{"compound": "α-cristobalite SiO2(101) with 4.9 single silanols per nm²", "system": "C atom (in C6H20HfN3O3Sn; bonded to 3 H and N; C-N 1.45 Å; one of 4 alike) of the adsorbed product of the step Sn-O-H* + Hf(NMe2)4 → Sn-O-Hf(NMe2)3* + HNMe2 (earlier: SnCl4 binds at O-H and loses Cl as HCl, then H2O replaces the grafted group's Cl with OH, releasing HCl (three times)), coverage 0.61 per nm²", "method": "PBEsol ΔSCF on r2SCAN+rVV10 geometries", "remark": "not checked against measurements; the product may have lower forms", "core-level C 1s binding-energy shift (relative to C bonded to 3 H and N in gaseous Hf(NMe2)4, a mean over 8 such atoms) [eV]": 0.15}
{"compound": "zinc-blende BN", "system": "interstitial B, charge 0, C2v symmetry, atom: the defect's B, with 1 N and 2 B as neighbours", "method": "r2SCAN", "single-atom (Einstein) wavenumber (stiffest axis, with all other atoms held) [cm-1]": 1395, "single-atom (Einstein) wavenumber (middle axis, with all other atoms held) [cm-1]": 1028, "single-atom (Einstein) wavenumber (softest axis, with all other atoms held) [cm-1]": 524}